formula & space group & theory & remark & result \\
\hline
hexavanadium tridecaoxide & C2/m & HSE06 & the magnetic order is undecided & maximum on-site magnetic moment 0.82 μB; saturation magnetic polarisation J_s 0.22 T; E(lowest non-FM order) − E(FM) 0.0 meV per magnetic atom \\
tetragonal Rh₂MnSb & - & r2SCAN & - & maximum on-site magnetic moment 3.97 μB; saturation magnetic polarisation J_s 0.85 T; Fermi-level spin polarization magnitude 5 %; E(lowest non-FM order) − E(FM) 16 meV per magnetic atom \\
Bi₇Ga₁₆ReS₃₂ & I4 & r2SCAN & the magnetic order is undecided & maximum on-site magnetic moment 1.26 μB; saturation magnetic polarisation J_s 0.02 T; E(lowest non-FM order) − E(FM) 0.0 meV per magnetic atom \\
Fe₅Sn & P-3m1 & r2SCAN & - & maximum on-site magnetic moment 2.87 μB; saturation magnetic polarisation J_s 1.93 T; Fermi-level spin polarization magnitude 36 %; E(lowest non-FM order) − E(FM) 70 meV per magnetic atom \\